First-principles data

| Compound | Symmetry | System | Theory | Result |
|---|---|---|---|---|
| tetragonal Mo2PbSrO8 | I-4 | uniaxial [001] strain of +1.6%, laterally clamped | PBEsol | energy relative to the unstrained cell 0.815 meV/atom; uniaxial stress, positive in tension 1.536 GPa |
| tetragonal Ir4FeSr2Ge3 | P-4m2 | uniaxial strain ε = +1.5% along [110] | PBEsol | volume 18.3 Å³ per atom |